Compound	Space group	System	Method	Remark	Result
CdLiCs2F6	Fm-3m	-	hybrid DFT (HSE06)	-	theoretical VBM–CBM gap 0.27 eV
C17H17N3OS	P-1	-	r²SCAN+rVV10 shifted to the HSE06 gap	-	constringence 6.3
AuBaGe	P213	-	DFT (r2SCAN)	-	electric field gradient (EFG) V_zz at gold nuclei 38.3 ×10²¹ V/m²; Au-site field-gradient asymmetry parameter 0.00
IrSb3(110) on Mg2Si(110)	-	-	r²SCAN+rVV10 with HSE06 band edges	-	valence band discontinuity ΔE_v (positive if higher in the film) 0.30 eV; conduction band discontinuity ΔE_c (positive if higher in the film) 0.46 eV
Au3Y7	P63mc	gold-197 Mössbauer spectra	DFT (r2SCAN)	-	Au Mössbauer ΔE_Q 4.22 mm/s; electric field gradient (EFG) V_zz at gold nuclei 38.9 ×10²¹ V/m²; Au-site field-gradient asymmetry parameter 0.36
TaN(10-10) [P-62m] deposited on KMnF3(111)	-	-	r²SCAN+rVV10	-	minimum distance across the interface d_min 2.16 Å; interfacial dipole energy 0.43 eV
CuLiKF6	C2/m	-	DFT (r2SCAN)	-	energy by which the best altermagnetic configuration is favored over the best non-altermagnetic one -1.4 meV per magnetic atom
cubic perovskite barium zirconium oxide	-	Ba on the Zr site, in the growth that favours it most	r²SCAN with HSE06 band edges	further charges may be stable	defect formation energy ΔH_D,q (q = +2, E_F = E_V) 3.15 eV; defect formation energy ΔH_D,q (q = +1, E_F = E_V) 4.49 eV; defect formation energy ΔH_D,q (q = 0, E_F = E_V) 4.40 eV; defect formation energy ΔH_D,q (q = -2, E_F = E_V) 7.22 eV
AgK6F12	R-3	-	DFT (r2SCAN)	-	net magnetization 0.05 μB/atom
Y5AuSe4	I4/m	197Au Mössbauer spectrum	DFT (r2SCAN)	-	Au Mössbauer ΔE_Q -1.72 mm/s; electric field gradient (EFG) V_zz at gold nuclei -16.2 ×10²¹ V/m²; Au-site field-gradient asymmetry parameter 0.00
OsPtBaO6	P312	-	DFT (r2SCAN)	-	spin-wave stiffness 106 meV Å²; micromagnetic exchange constant 0.62 pJ/m
ZrY3O6	R-3	-	r²SCAN shifted to the HSE06 gap	-	real part of the complex refractive index at 589 nm 1.75